Calculated properties

K1 O8 S2 V1 [C2/m] by r²SCAN → largest spin moment on one atom 1.665 μB
Bi2 Li1 O6 Ru1 [P2_1/c] by MGGAC (remark: not the ground state) → largest spin moment on one atom 2.045 μB
Na1 O6 Ru1 Sr2 [P2_1/c] by PBEsol → largest spin moment on one atom 0.511 μB
Ca1 O4 Ru1 [I4_1] by rMS-RPBEl → largest spin moment on one atom 1.036 μB